First-principles data

α-Al$_2$O$_3$, oxygen self-interstitial, charge -1, spin 1/2, about C2 symmetry, nucleus: Al with 6 O at 1.86 to 1.99 Å, 2.78 Å from the atom with the most spin, mean of 2 alike by PBEsol on HSE06 geometries (remark: this charge is never the stable one; the sign means little, as η is near 1) => aluminum-27 nuclear quadrupole coupling eQV_zz/h -1.19 MHz
wurtzite AlN (space group P6$_3$mc), nitrogen-site phosphorus, charge +3, spin 1/2, about C1 symmetry, nucleus: Al with 3 N at 1.82 to 1.87 Å and 1 P at 2.22 Å, 2.22 Å from the atom with the most spin by r²SCAN on HSE06 geometries (remark: a lower, rearranged state exists) => aluminum-27 nuclear quadrupole coupling eQV_zz/h 10.2 MHz, net spin within the atom's Voronoi cell -0.001 electrons